Calculations on tavorite-type LiFe(SO₄)F with r2SCAN+U yield an energy of formation of -2.0 eV per atom. With r²SCAN, we obtain for Bi₁₂NbO₂₀ (No. 197) an energy of formation of -1.4 eV per atom. Calculations on MnNbO₃ (No. 2) with r2SCAN+U yield an energy of formation of -2.5 eV per atom. Calculations on Ba₃Cr₂S₆ (No. 167) with r²SCAN yield an energy of formation of -1.8 eV per atom. Calculations on SrCr₄Se₈ (No. 166) with r2SCAN+rVV10 yield an energy of formation of -1.0 eV per atom. With r²SCAN, we obtain for GdP₅ (No. 11) an energy of formation of -0.6 eV per atom. With r2SCAN+rVV10, we obtain for Ag₂HgSnTe₂S₂ (No. 5) an energy of formation of -0.2 eV per atom. With r²SCAN, we obtain for TiRhAs (Pnma) an energy of formation of -1.0 eV per atom. With r2SCAN+U, we obtain for perovskite FeTiO₃ (No. 62) an energy of formation of -2.5 eV per atom. In the lab, FeTiO3 (ilmenite, R-3) shows a formation enthalpy of -1231.3 kJ/mol (298 K). Calculations on SrZrO₃ (No. 74) with r²SCAN yield an energy of formation of -3.6 eV per atom. As measured, SrZrO3 (Pnma) has a formation enthalpy of -1767.3 kJ/mol (298 K). With r2SCAN+rVV10, we obtain for TcO₃F (No. 14) an energy of formation of -1.6 eV per atom. Calculations on BaAs₂O₆ (No. 162) with r²SCAN yield an energy of formation of -1.9 eV per atom. With r2SCAN+rVV10, we obtain for Ag2ZnGeTe4 (I-4) an energy of formation of -0.2 eV per atom. Calculations on C-type VP₃O₉ with r2SCAN+U yield an energy of formation of -2.5 eV per atom. With r2SCAN+rVV10, we obtain for CuAuIn₂Te₄ (No. 82) an energy of formation of -0.3 eV per atom. Calculations on Na₃SmBr₆ (No. 148) with r2SCAN+rVV10 yield an energy of formation of -1.9 eV per atom. With r²SCAN, we obtain for La₄O₄Se₂S (No. 38) an energy of formation of -3.1 eV per atom. Calculations on CaHf(BO₃)₂ (No. 148) with r²SCAN yield an energy of formation of -3.2 eV per atom. Calculations on PrCdSbO (No. 129) with r²SCAN yield an energy of formation of -1.8 eV per atom. Calculations on NaBaPdH₃ (No. 194) with r²SCAN yield an energy of formation of -0.5 eV per atom. Calculations on RhSbS₄ (No. 12) with r2SCAN+rVV10 yield an energy of formation of -0.5 eV per atom. Calculations on Ba₅P₂O₂ (No. 46) with r2SCAN+rVV10 yield an energy of formation of -1.9 eV per atom. Calculations on HgC10N2H8Br2 (Cmmm) with r2SCAN+rVV10 yield an energy of formation of -0.1 eV per atom. Calculations on Ba(N₃)Cl (No. 11) with r²SCAN yield an energy of formation of -1.1 eV per atom. With r2SCAN+U, we obtain for Mn₃Cr₂Si₃O₁₂ (No. 230) an energy of formation of -2.6 eV per atom. Calculations on thiospinel CuCr₂S₄ with r²SCAN yield an energy of formation of -0.9 eV per atom. With r²SCAN, we obtain for LaTiO₂N (No. 24) an energy of formation of -3.0 eV per atom. With r2SCAN+rVV10, we obtain for Tl₂CeSb₂S₆ (No. 12) an energy of formation of -0.8 eV per atom. Calculations on MoTeSe (No. 160) with r2SCAN+rVV10 yield an energy of formation of -0.5 eV per atom. With r2SCAN+rVV10, we obtain for NH₄BeF₃ (No. 14) an energy of formation of -1.8 eV per atom. Calculations on LiLa₂FeO₆ (No. 148) with r2SCAN+U yield an energy of formation of -2.8 eV per atom. With r²SCAN, we obtain for Sc2VO4(AsO4) (I-4m2) an energy of formation of -2.8 eV per atom.